Simulation summary

SnSSe [P2/m], P substituting for Se, 1 in 8 by r²SCAN+D3(BJ) → total magnetization of the cell 1 μB, max. atomic spin moment m<sub>s</sub> 0.366 μB